Simulation summary

According to PET-MAD-S 1.6+D3(BJ) (machine-learned potential), PbCs₄Cl₆ [R3̄c] has a ΔHf of -2.12 eV per atom.
At the GGA-PBE level, Ti₃Hf [P4/mmm] shows a ΔHf of 0.09 eV per atom.
According to GGA-PBE, SnSiGe2 [Cm] has a ΔHf of 0.06 eV per atom.
According to DFT-LDA, CsRb3Ba4I12 [Pm] (remark: doubtful: it includes the strain energy of another functional's geometry) has a ΔHf of -2.01 eV per atom.